According to DFT-r2SCAN, TiRe3S4Se4 (P3m1) (remark: doubtful: it includes the strain energy of another functional's geometry) has a formation energy per atom of -0.50 eV atom⁻¹. According to DFT-r2SCAN, MnFe5Pt6 (Cmmm) (remark: not the ground state; without LO-TO splitting) has a highest Γ-point phonon frequency of 261 1/cm. According to DFT-r2SCAN, Au3Cu (Pm-3m) (-2% biaxial strain in the (110) plane) has a crystal density of 16.99 g cm⁻³, a mean distance to the closest neighbouring atom of 2.781 Å, a shortest Cu–neighbor distance in the first coordination shell of 2.781 Å, a distance from Cu to its farthest first-shell neighbor of 2.924 Å and an ε_⊥ (normal to the (110) plane) of 3.046 %. At the DFT-HSE06 level, Ca2ZnNSb (P21/m) (at the lattice parameters of Sr2ZnNSb) shows a theoretical smallest direct gap of 1.183 eV.